Computed values

Bi₃YC₆N₁₂ [R3] by BEEF-vdW (remark: doubtful: it includes the strain energy of another functional's geometry) → Y₂C₃N₆–Bi₂C₃N₆ mixing energy (R3̄c endmembers as reference) -2.064 meV atom⁻¹